First-principles data

r²SCAN run on LaLuCu2O2Se2 in P4mm, -1.6% uniaxial strain along [100] finished: static dielectric constant κ = 20.1